First-principles data

[DD-PBE0] KTlO [C2/m, #12], uniaxial strain ε = -2.4% along [010]: theoretical band-gap energy = 2.14 eV
[LDA] BiTeF [P63mc, #186]: lowest ω_opt(Γ) (< 0 if imaginary) = 11.22 cm^-1
[mBEEF] Mg2Ga [P-62c]: DOS near EF (about ±0.4 eV) = 0.350 states/eV per atom
[HSE06+D3] rhombohedral selenium [R-3, #148], at 1.5 gigapascals: c = 4.394 angstrom, crystallographic density Dx = 5.063 g/cm3, change in cell volume = -12.60 % [lab value: Se (rhombohedral Se6 (cyclohexaselenium), R-3) at ambient pressure: density 4.71 g/cm³ (293 K, X-ray density, X-ray diffraction); Se (rhombohedral, R-3) at ambient pressure: a = 11.36, c = 4.43 Å]
[PBEsol] Ta2CrWN2 [P21/m, #11]: formation energy per atom = -0.87 eV/atom
[TASK] half-Heusler YNiBi [F-43m, #216], +2% biaxial (001) strain at constant perpendicular cell length: theoretical band-gap energy = 0.34 eV
[optB88-vdW] Rh4Zn3Sn [I4/mmm, #139]: DOS near EF (about ±0.2 eV) = 0.322 states/eV per atom
[SCAN] Mn3AuN [P-4m2]: DOS near EF (about ±0.4 eV) = 0.413 states/eV per atom, largest atomic spin magnetic moment = 3.772 Bohr magnetons
[r2SCAN] Mo3Rh [Pm-3n, #223], (110) plane strained biaxially by +1.5%: V/N = 15.5 Å^3/atom
[SCAN] Fe2Ru9Cu [P4/mmm, #123] (remark: doubtful): total magnetic moment per atom = 0.06 Bohr magnetons per atom
[PET-OMAD-S (machine-learned potential)] Mg2Cd3S4Se [Imm2]: lowest ω_opt(Γ) (< 0 if imaginary) = 37.41 cm^-1
[r2SCAN+D3(BJ)] C10H6O2 [P-1, #2]: theoretical band-gap energy = 3.02 eV
[rMS-RPBEl] AuPd2CuSn2 [P3m1, #156]: formation energy per atom = -0.30 eV/atom
[r2SCAN+D3(BJ)] C4H6N4O3Se2 [P-1, #2], lattice fixed to that of C4H6N4O3S2: hole eff. mass (directional harmonic avg.) = 3.942 m0
[PET-MAD-S 1.6 (machine-learned potential)] ordered CuCdS0.5Se1.5 [Cmmm, #65]: bulk modulus B = 80 GPa
[M06-SX] GaAlBAs3 [Cm, #8]: theoretical smallest direct gap = 1.844 eV
[r2SCAN+D3(BJ)] C8H7PO2 [P21, #4]: average distance from the P site to its first coordination shell = 1.413 angstrom
[r2SCAN] Mg4NiRhCo2Sb4 [I222, #23] (remark: doubtful: it includes the strain energy of another functional's geometry): formation energy per atom = -0.36 eV/atom
[SevenNet-0+D3(BJ) (machine-learned potential)] Cd4ZnHgSe6 [P1, #1]: bulk modulus B = 51 GPa
[LDA] AgCuHgSnSe4 [Aem2, #39]: V/N = 25.6 Å^3/atom
[PET-MAD-S 1.6 (machine-learned potential)] RbLi3S2 [C2/m], +0.75% biaxial strain in the (100) plane: V/N = 21.0 Å^3/atom
[HSE06] Ba4CaTe5 [R-3m], +3% biaxial strain in the (0001) plane: theoretical smallest direct gap = 2.753 eV, total energy per atom referenced to zero strain = 11.22 meV atom⁻¹, mean in-plane stress σ∥ (positive = tensile) = 1.400 GPa
[BEEF-vdW] Hf5As4 [I4/m, #87]: DOS near EF (about ±0.2 eV) = 0.577 states/eV per atom
[WC] InPO4 [P6222] (remark: doubtful: it includes the strain energy of another functional's geometry): formation energy per atom = -1.88 eV/atom